Simulation summary

bare Co(0001) versus methylated amorphous SiO2 (a model of SiOCH), with 2.8 Si-CH3 and 1.4 OH per nm², initial uptake of bis(ethylcyclopentadienyl)ruthenium after the inhibitor bis(dimethylamino)dimethylsilane (100 Pa; a layer with a one-molecule gap in each cell wherever it stays, which leaves Co(0001) and SiOCH with none), precursor at 10 Pa / transition-state theory on r²SCAN+rVV10 (no better than guessing on published processes) (remark: this method missed its lab check on sticking probabilities; first steps on ideal surfaces, not a film's selectivity; one patch of a glass that a learned potential made; the slab may have a lower form; this approach missed its lab check on selectivity; uptake on Co(0001) may be too high; uptake on SiOCH may be too high) / base-10 logarithm of the uptake rate on Co(0001) relative to SiOCH at 250 °C 18.6 / base-10 logarithm of the uptake rate on Co(0001) relative to SiOCH at 350 °C 15.3